Task: estimate the r2SCAN with HSE06 band edges result for H at an interstitial site (Hᵢ) in As4 Ga2 Si1 Zn1 (space group I-42m, no. 121).
Answer: transition level (1+/1-) above Ev 0.75 eV and transition level (1+/1-) below Ec 0.93 eV

In the lab, GaAs (F-43m) shows a defect level above the valence band of 0.45 eV (for Ni, acceptor, substitutional on Ga site, optical absorption), a defect level above the valence band of 0.22 eV (for Ni, single acceptor (0/-)), a defect level above the valence band of 0.2 eV (for Ni, acceptor, Ni2+/Ni3+ level, Ga site, Hall effect and photoionization) and a defect level below the conduction band of 0.4 eV (for Ni, second acceptor, substitutional, listed for 0 K, DLTS).
Task: estimate the r2SCAN with HSE06 band edges result for Ga-site Ni (NiGa) in gallium(III) arsenide (GaAs).
Answer: acceptor level (0/1-) above Ev 0.39 eV, acceptor level (0/1-) below Ec 0.97 eV, double acceptor level (1-/2-) above Ev 1.22 eV and double acceptor level (1-/2-) below Ec 0.13 eV

Q: What does HSE06 hybrid DFT give for the Li-S pair (Liᵢ–S(O)) in monoclinic hafnia (space group P2₁/c, no. 14) (remark: some electrons of S_O–Li_i(-1) may be the host's own; some electrons of Li_i(-1) may be the host's own; a level of S_O–Li_i may be missing)?
A: The complex binding energy for (S(O)–Liᵢ)′ formed from S(O)× + Liᵢ′ (isolated defects minus complex) is 0.43 eV.

Task: estimate the HSE06 hybrid DFT result for the (102) surface of ErBi2O4Br (space group P4/mmm) (ending in O over O and Bi, from the bulk band edges) (remark: 4f levels left out).
Answer: ionization potential (IP) 6.32 eV

Q: What does r2SCAN with HSE06 band edges give for a vacant Ba site (VBa) in Ba3 O6 Pt1 Zn1 (space group R-3c, no. 167) (under the most favorable growth conditions for the defect) (remark: further charges may be stable)?
A: The defect formation energy ΔHD,q (q = -1, EF = EV) is 3.37 eV and the defect formation energy ΔHD,q (q = -2, EF = EV) is 4.25 eV.

Q: What does HSE06 hybrid DFT give for a Ge2 O6 Zr1(110) slab (space group C2/c, no. 15) (O termination above O and Zr, from the bulk band edges)?
A: The E_vac − E_CBM is 2.33 eV.

Task: estimate the r2SCAN meta-GGA result for a Bi6 Mg1 O16 S2(001) slab (space group C2, no. 5) (half a plane of O termination above O, from the bulk band edges).
Answer: E_vac − E_CBM 3.50 eV

Q: What does r2SCAN with HSE06 band edges give for Zn vacancy in ZnTi(BO3)2 (space group P21/c) (in the growth that favours it most)?
A: The defect formation energy ΔHD,q (q = +2, EF = EV) is 2.25 eV, the defect formation energy ΔHD,q (q = +1, EF = EV) is 2.94 eV, the defect formation energy ΔHD,q (q = -1, EF = EV) is 4.96 eV and the defect formation energy ΔHD,q (q = -2, EF = EV) is 6.11 eV.

Task: estimate the r2SCAN meta-GGA result for a Cu1 Ge1 Ti1(210) slab (space group Pnma, no. 62) (Ge termination above Ti).
Answer: direction-averaged surface stress (tensile positive) 2.7 N/m

Q: What does r2SCAN+rVV10 with HSE06 band edges give for Cs-site Ba (BaCs) in CsOH·3H₂O (space group P2₁/c, no. 14)?
A: The donor level (1+/0) above Ev is 6.04 eV and the donor level (1+/0) below Ec is 0.47 eV.

Task: estimate the r2SCAN meta-GGA result for a Co8 Pd1(100) slab (space group I4/mmm, no. 139) (Co termination above 2 Co and, on the other side, Co₂Pd termination above Co).
Answer: mean E_surf 2.42 J m-2 and mean direction-averaged surface stress (tensile positive) 1.8 N/m

Task: estimate the r2SCAN+rVV10 result for a Ge4 S1 Te3(001) slab (space group P2/c, no. 13) (Ge termination above Ge and Te₃S, from the bulk band edges).
Answer: E_vac − E_CBM 3.93 eV

Q: What does HSE06 hybrid DFT give for an Ag3 Cu1 In4 Te8(110) slab (space group P-4, no. 81) (Te termination above Ag₂In₂Te₂, from the bulk band edges)?
A: The E_vac − E_CBM is 4.40 eV.

Q: What does HSE06 hybrid DFT give for F on O's site in Ba3Lu4O9 (space group R3) (site 9b at 0.0 0.54 0.58)?
A: The E_ZPL (hole capture, initial charge 0) is 4.63 eV, the relaxation energy E_rel (hole capture, initial charge 0) is 0.73 eV, the mean phonon energy of the q → q + 1 hole-capture transition with q = 0 is 42 meV, the lower bound on the HR factor for hole capture at charge 0 is 17.5, the classical barrier for nonradiative hole capture in charge state 0 is 5.17 eV and the free-to-bound emission peak (radiative hole capture, initial q = 0) is 3.90 eV.

Q: What does HSE06 hybrid DFT give for the (110) surface of CuGaTeS (space group Cc) (ending in Cu over Te, from the bulk band edges)?
A: The ionization potential (IP) is 5.49 eV.

Q: What does r2SCAN meta-GGA give for a Sn3 Sr1(10-11) slab (space group R-3m, no. 166) (Sr termination above Sn)?
A: The direction-averaged surface stress (tensile positive) is 0.5 N/m.